Calculated properties

crystal  symmetry  method  elastic tensor component C11 [GPa]  elastic tensor component C12 [GPa]  elastic tensor component C44 [GPa]
TbGa3  Pm-3m  r2SCAN  132  45.2  42.0